Calculated properties

PBEsol run on Ga3Al3N5P (Cm), -1.5% biaxial strain in the (001) plane finished: longest distance from Al to its first shell of neighbours = 1.922 Å, strain normal to the (001) plane = 1.190 %
PBE run on GaAlP2 (Cm), -2.25% uniaxial strain along [010] finished: longest distance from Al to its first shell of neighbours = 2.380 Å, mean transverse strain = 0.519 %
PBE run on Al₂InN₃ (Cm), (100) in-plane biaxial strain of -1.6% finished: longest distance from Al to its first shell of neighbours = 1.977 Å, strain normal to the (100) plane = 1.248 %
PBEsol run on Al4PSb2As (Pmm2) finished: longest distance from Al to its first shell of neighbours = 2.628 Å